Computed values

r2SCAN+U+rVV10 gives Br7MnWZn (C2/m) a calculated density of 4.90 g/cm3. DFT-r2SCAN gives Na2CrCl4 (P21/c) a theoretical lowest direct bandgap of 1.37 eV. DFT-r2SCAN gives CsEuNb2O7 (Pmm2) a bulk modulus B0 of 75 GPa. r2SCAN+rVV10 predicts that CaI6MgRb2 (Fm-3m) has a heat of formation of -1.56 eV/atom. r2SCAN+rVV10 gives GaSnSr (P63/mmc) a shear modulus μ of 32 GPa and an E of 77 GPa. r2SCAN+D4 gives S3SeW2 (P-6m2) a heat of formation of -0.83 eV/atom. DFT-r2SCAN gives CaUN2 (R-3m) (remark: the magnetic order is undecided) a largest local moment of 1.51 μ_B, a saturation magnetic polarisation Js of 0.38 T, an absolute value of the spin polarization at EF of 81 % and an energy advantage of parallel spin alignment over the best alternative arrangement of 2 meV per magnetic atom. DFT-PBE gives HI2Na (R-3m) a volume of 37.5 Å^3/atom. r2SCAN+U gives Y2MgVO6 (P21/c) a theoretical E_gap of 1.11 eV. DFT-HSE06 gives AsRb (P212121) a theoretical lowest direct bandgap of 1.29 eV. r2SCAN+rVV10 predicts that Au2Ba2CdO6 (P2/m) (spin-paired calculation) has a calculated density of 7.44 g/cm3 and a cohesive energy Ec of 4.27 eV/atom. PBEsol+DMFT at 600 K predicts that Tl2NiMnCl6 (P4/mmm) (double counting: following, kelvin: 600) has a magnetic-ion contribution to the states at the poorer edge of the DMFT gap (0 if there is no gap or a wide band sets it) of 19 %. DFT-r2SCAN predicts that FeGe2LaMn (I-4m2) has a volume of 18.9 Å^3/atom. r2SCAN+rVV10 gives Ni5V2O10 (C2/m) a heat of formation of -1.64 eV/atom. r2SCAN+U gives Co3Fe2LiO8 (R-3m) a calculated density of 5.33 g/cm3. r2SCAN+rVV10 gives GaInMgTe4 (R3m) a heat of formation of -0.56 eV/atom.